DFT results

* gaseous Ga2I6 in the saturated vapor over solid Ga2I6, molecular crystal, space group P21/c, 2 formula units per primitive cell: PBE0-D4//rev-vdW-DF2 (remark: the same calculation in rev-vdW-DF2 missed its lab check on differences between like compounds; melting and decomposition are ignored) mole fraction x at the 1 Torr vapor-pressure temperature 0.022
* gaseous ZrC10H27N3Si in the saturated vapor over solid Zr2(C6H15NSi)2(NMe2)4 (C6H15NSi has SMILES CC(C)(C)[Si](C)(C)[N-2]), molecular crystal in the P21/c structure, primitive cell of 2 formula units: PBE0-D4//rev-vdW-DF2 (remark: the same calculation in rev-vdW-DF2 missed its lab check on differences between like compounds; melting and decomposition are ignored; this method overstates metal-organics' vapor pressures, on average over tenfold; a very soft mode may overstate the entropy and pressure) mole fraction x at the 1 Torr vapor-pressure temperature 1.3e-29
* gaseous Zr2(NMe2)8 in the saturated vapor over solid Zr2(NMe2)8, molecular crystal, space group C2/c, 2 formula units per primitive cell, hypothetical packing copied from the Hf analogue: r²SCAN+rVV10//rev-vdW-DF2 (remark: the same calculation in rev-vdW-DF2 missed its lab check on differences between like compounds; melting and decomposition are ignored; a very soft mode may overstate the entropy and pressure) mole fraction x at the 1 Torr vapor-pressure temperature 7.4e-09
* gaseous Y2(C4H14NSi2)6 in the saturated vapor over solid Y2(C4H14NSi2)6 (C4H14NSi2 has SMILES C[SiH](C)[N-][SiH](C)C), molecular crystal in the P-1 structure, primitive cell of 2 formula units: r²SCAN+rVV10//rev-vdW-DF2 (remark: the same calculation in rev-vdW-DF2 missed its lab check on differences between like compounds; melting and decomposition are ignored) mole fraction x at the 1 Torr vapor-pressure temperature 7.9e-07
* gaseous AlC4H13N2 in the saturated vapor over solid Al2(C2H7N2)2(Me)4 (C2H7N2 has SMILES CN(C)[NH-]), molecular crystal, space group P-1, 1 formula unit per primitive cell, hypothetical packing copied from the Ga analogue: r²SCAN-D4//rev-vdW-DF2 (remark: the same calculation in rev-vdW-DF2 missed its lab check on differences between like compounds; melting and decomposition are ignored; this method overstates metal-organics' vapor pressures, on average over tenfold; a very soft mode may overstate the entropy and pressure) mole fraction x at the 1 Torr vapor-pressure temperature 4.2e-11
* gaseous GaC8ClH19N in the saturated vapor over solid Ga2(NEt2)2(tBu)2Cl2, molecular solid crystallizing in P-1, primitive cell containing 1 formula unit: r²SCAN+rVV10//rev-vdW-DF2 (remark: the same calculation in rev-vdW-DF2 missed its lab check on differences between like compounds; melting and decomposition are ignored; a very soft mode may overstate the entropy and pressure) mole fraction x at the 1 Torr vapor-pressure temperature 0.0015
* gaseous Al2Br6 in the saturated vapor over solid Al2Br6, molecular crystal, space group P21/c, 2 formula units per primitive cell: r²SCAN+rVV10//rev-vdW-DF2 (remark: the same calculation in rev-vdW-DF2 missed its lab check on differences between like compounds; melting and decomposition are ignored; a very soft mode may overstate the entropy and pressure) mole fraction x at the 1 Torr vapor-pressure temperature 1
* gaseous MgC11H21NO3 in the saturated vapor over solid Mg2(dmamp)2(acac)2, molecular solid crystallizing in P-1, primitive cell containing 1 formula unit: rev-vdW-DF2 (remark: this method missed its lab check on differences between like compounds; melting and decomposition are ignored; this method overstates metal-organics' vapor pressures, on average over tenfold; this functional's sublimation energies depend on the pseudopotentials) mole fraction x at the 1 Torr vapor-pressure temperature 5.7e-07
* gaseous AlC2H8N in the saturated vapor over solid Al3(NMe2)3H6, molecular crystal, space group P21/c, 4 formula units per primitive cell: r²SCAN+rVV10//rev-vdW-DF2 (remark: the same calculation in rev-vdW-DF2 missed its lab check on differences between like compounds; melting and decomposition are ignored) mole fraction x at the 1 Torr vapor-pressure temperature 1e-08
* gaseous Al2(NEt2)2(tBu)2Cl2 in the saturated vapor over solid Al2(NEt2)2(tBu)2Cl2, molecular crystal, P-1, Z = 1 per primitive cell, hypothetical packing taken from the Ga analogue: rev-vdW-DF2 (remark: this method missed its lab check on differences between like compounds; melting and decomposition are ignored; this method overstates metal-organics' vapor pressures, on average over tenfold; this functional's sublimation energies depend on the pseudopotentials) mole fraction x at the 1 Torr vapor-pressure temperature 1
* gaseous NbCl5 in the saturated vapor over solid Nb2Cl10, molecular crystal in the P21/c structure, primitive cell of 2 formula units: PBE0-D4//rev-vdW-DF2 (remark: the same calculation in rev-vdW-DF2 missed its lab check on differences between like compounds; melting and decomposition are ignored) mole fraction x at the 1 Torr vapor-pressure temperature 1
* gaseous Al2I6 in the saturated vapor over solid Al2I6, molecular crystal in the P21/c structure, primitive cell of 2 formula units: r²SCAN-D4//rev-vdW-DF2 (remark: the same calculation in rev-vdW-DF2 missed its lab check on differences between like compounds; melting and decomposition are ignored; a very soft mode may overstate the entropy and pressure) mole fraction x at the 1 Torr vapor-pressure temperature 1
* gaseous ZnC7H16O in the saturated vapor over solid Zn4(OCH2tBu)4(Et)4, molecular crystal in the P42/n structure, primitive cell of 2 formula units: rev-vdW-DF2 (remark: this method missed its lab check on differences between like compounds; melting and decomposition are ignored; this method overstates metal-organics' vapor pressures, on average over tenfold; a very soft mode may overstate the entropy and pressure; this functional's sublimation energies depend on the pseudopotentials) mole fraction x at the 1 Torr vapor-pressure temperature 0.99
* gaseous Zn4(dmae)4(Me)4 in the saturated vapor over solid Zn4(dmae)4(Me)4, molecular crystal in the P42/n structure, primitive cell of 2 formula units: r²SCAN-D4//rev-vdW-DF2 (remark: the same calculation in rev-vdW-DF2 missed its lab check on differences between like compounds; melting and decomposition are ignored; this method overstates metal-organics' vapor pressures, on average over tenfold) mole fraction x at the 1 Torr vapor-pressure temperature 0.94
* gaseous Zn2Cl4 in the saturated vapor over solid ZnCl2, framework structure, space group I-42d, 2 formula units per primitive cell: r²SCAN-D4//rev-vdW-DF2 (remark: the same calculation in rev-vdW-DF2 missed its lab check on differences between like compounds; melting and decomposition are ignored) mole fraction x at the 1 Torr vapor-pressure temperature 0.018
* gaseous GaC2H8N in the saturated vapor over solid Ga3(NMe2)3H6, molecular crystal, space group P21/c, 4 formula units per primitive cell: r²SCAN+rVV10//rev-vdW-DF2 (remark: the same calculation in rev-vdW-DF2 missed its lab check on differences between like compounds; melting and decomposition are ignored) mole fraction x at the 1 Torr vapor-pressure temperature 1.5e-06
* gaseous GaAsC12H28 in the saturated vapor over solid Ga2(C8H18As)2(Et)4 (C8H18As has SMILES CC(C)(C)[As-]C(C)(C)C), hypothetical P2/c molecular crystal with 2 formula units in the primitive cell, packing taken from the In analog: rev-vdW-DF2 (remark: this method missed its lab check on differences between like compounds; melting and decomposition are ignored; this method overstates metal-organics' vapor pressures, on average over tenfold; this functional's sublimation energies depend on the pseudopotentials) mole fraction x at the 1 Torr vapor-pressure temperature 0.40
* gaseous Al2(C2H6NO)2(Et)4 in the saturated vapor over solid Al2(C2H6NO)2(Et)4 (C2H6NO has SMILES NCC[O-]), molecular crystal in the P21/c structure, primitive cell of 2 formula units: rev-vdW-DF2 (remark: this method missed its lab check on differences between like compounds; melting and decomposition are ignored; this method overstates metal-organics' vapor pressures, on average over tenfold; this functional's sublimation energies depend on the pseudopotentials) mole fraction x at the 1 Torr vapor-pressure temperature 0.92
* gaseous InC8H18NO in the saturated vapor over solid In2(C6H12NO)2(Me)4 (C6H12NO has SMILES CC([O-])=NC(C)(C)C), molecular crystal, space group P-1, hypothetical packing copied from the Al analogue: rev-vdW-DF2 (remark: this method missed its lab check on differences between like compounds; melting and decomposition are ignored; this method overstates metal-organics' vapor pressures, on average over tenfold; this functional's sublimation energies depend on the pseudopotentials) mole fraction x at the 1 Torr vapor-pressure temperature 0.92
* gaseous MoOF4 in the saturated vapor over solid MoOF4, chain polymer in P21/c, Z(primitive) = 8: rev-vdW-DF2 (remark: this method missed its lab check on differences between like compounds; melting and decomposition are ignored; this functional's sublimation energies depend on the pseudopotentials) mole fraction x at the 1 Torr vapor-pressure temperature 0.99
* gaseous Ta2Cl10 in the saturated vapor over solid Ta2Cl10, molecular crystal in the C2/m structure, primitive cell of 3 formula units: rev-vdW-DF2 (remark: this method missed its lab check on differences between like compounds; melting and decomposition are ignored; this functional's sublimation energies depend on the pseudopotentials) mole fraction x at the 1 Torr vapor-pressure temperature 0.00011
* gaseous AlC3Cl2H9OSi in the saturated vapor over solid Al2(OSiMe3)2Cl4, molecular crystal in the P21/c structure, primitive cell of 2 formula units: PBE0-D4//rev-vdW-DF2 (remark: the same calculation in rev-vdW-DF2 missed its lab check on differences between like compounds; melting and decomposition are ignored; this method overstates metal-organics' vapor pressures, on average over tenfold) mole fraction x at the 1 Torr vapor-pressure temperature 4.5e-15
* gaseous Ga2(OSiMe3)2Cl4 in the saturated vapor over solid Ga2(OSiMe3)2Cl4, molecular crystal, space group P21/c, 2 formula units per primitive cell, hypothetical packing copied from the Al analogue: r²SCAN-D4//rev-vdW-DF2 (remark: the same calculation in rev-vdW-DF2 missed its lab check on differences between like compounds; melting and decomposition are ignored; this method overstates metal-organics' vapor pressures, on average over tenfold) mole fraction x at the 1 Torr vapor-pressure temperature 1
* gaseous RhF5 in the saturated vapor over solid Rh4F20, molecular crystal in the P21/c structure, primitive cell of 2 formula units: r²SCAN-D4//rev-vdW-DF2 (remark: the same calculation in rev-vdW-DF2 missed its lab check on differences between like compounds; melting and decomposition are ignored; the crystal's vibrations may need more k-points; a free molecule has an imaginary mode; a free molecule's electronic state is unsure) mole fraction x at the 1 Torr vapor-pressure temperature 1.5e-07